{"formula": "amorphous InGaZnO4 of low density (4.75 g/cm³)", "case": "In atom (with a share of the trapped electrons; neighbours O at 2.12, 2.17 and 2.63 Å; nearest metal Zn at 2.73 Å; 2.98 Å from the defect) at interstitial H (charge -1; as a hydroxyl; nearest metals In at 2.5 Å, Zn at 2.5 Å, In at 2.8 Å, Ga at 2.9 Å and In at 3.0 Å)", "xc": "r²SCAN", "remark": "a learned potential made the glass; metals trap two of the electrons, and in HSE06 such forms are almost never as stable as charge +1", "sphere-projected s population difference for the same atom (defective minus defect-free)": 0.24}